formula & system & method & remark & result \\
\hline
ferroelectric t-BaTiO3(001) (P4mm) between (001)-oriented aluminum plates with no voltage across them & 17 cation planes thick, ending in BaO, fcc Al strained to fit the film, started as one domain, polarity named as it started, planes counted from the interface that the polarization points away from & r²SCAN+rVV10 & not checked against measurements; the film split into two opposed domains, so its polarization and field are only means; an electrode reconstructed & cation ⟨q_Bader⟩ in cation layer 13 1.56 e; cation ⟨q_Bader⟩ in cation layer 14 2.25 e; cation ⟨q_Bader⟩ in cation layer 15 1.56 e; cation ⟨q_Bader⟩ in cation layer 16 2.22 e; cation ⟨q_Bader⟩ in cation layer 17 1.48 e \\
short-circuited capacitor of tetragonal P4mm PbZr0.5Ti0.5O3(001) with Ni-terminated NiAl(001) electrodes & 16 cation planes thick, ending in (Zr,Ti)O2 below and PbO above, ordered alloy, CsCl-type NiAl strained to fit the film, abrupt single-domain model, polarized away from the top interface, planes counted from the interface that the polarization points away from & r²SCAN+rVV10 & not checked against measurements & cation ⟨q_Bader⟩ in cation layer 13 1.40 e; cation ⟨q_Bader⟩ in cation layer 14 2.47 e; cation ⟨q_Bader⟩ in cation layer 15 1.39 e; cation ⟨q_Bader⟩ in cation layer 16 2.16 e \\